crystal	symmetry	functional	remark	excess enthalpy over a mechanical mixture of I4/mmm NbPd2 and I4/mmm TiPd2 [meV per atom]
TiNbPd4	Cmmm	SOGGA	doubtful: the cell and its end members may not have kept one structure	-13.46